[ωB97X-D3(BJ)] the transition state of the gas-phase abstraction Pt(CH3)2(cod) + O → Pt(CH2)(CH3)(cod) + OH, triplet path; cod: 1,5-cyclooctadiene: net spin population on the first reactant's atoms = 0.98